First-principles data

Ca₃Pd₂Sn₂ (Pbcm) by r²SCANh → average volume per atom 24.9 Å³ per atom
Zr₄InGe₇ (I4̄m2) by r2SCAN → average volume per atom 18.7 Å³ per atom
CaAc₃ (P6₃/mmc) by r2SCAN → average volume per atom 45.3 Å³ per atom
Y2NiS (Cmcm) by r2SCAN → average volume per atom 20.9 Å³ per atom
CoNiSi₄ (P4/mmm) by r2SCAN → average volume per atom 12.6 Å³ per atom
Heusler Mn2VGe (Fm-3m) by PBEsol → average volume per atom 11.5 Å³ per atom
KCuHfS₃ (Cmcm) by HSE06 → average volume per atom 21.6 Å³ per atom
ordered Mg₀.₂₅Zn₀.₇₅Se (Pmn2₁) by r²SCAN+rVV10 → average volume per atom 23.3 Å³ per atom
LaY7Cr8Te8O48 (P-1) by r²SCAN+U → average volume per atom 12.4 Å³ per atom
Sr₁₆WSi₇O₃₂ (P1) by r²SCAN0 → average volume per atom 14.1 Å³ per atom
Fe2ReAl (P4/mmm) by r2SCAN → average volume per atom 12.9 Å³ per atom
GeVTe6 (C2) by r2SCAN → average volume per atom 36.4 Å³ per atom
D022 Pd₃In by r2SCAN → average volume per atom 16.0 Å³ per atom
ZrMn₂ (P6₃/mmc) by r2SCAN → average volume per atom 16.6 Å³ per atom
La₃₆W₅SeO₇₂ (P1̄) by r2SCAN → average volume per atom 16.0 Å³ per atom
Y12Ni6Sn (Im-3) by r2SCAN → average volume per atom 24.3 Å³ per atom